Calculated properties

crystal & space group & functional & remark & density of states within about 0.2 eV of the Fermi level [states/eV per atom] & spin polarisation near the Fermi level [%] & largest spin moment on one atom [μB] \\
\hline
PrTiGe & P4/nmm & DFT (r2SCAN) & doubtful: the cell isn't fully relaxed & 1.329 & 41.87 & 2.279 \\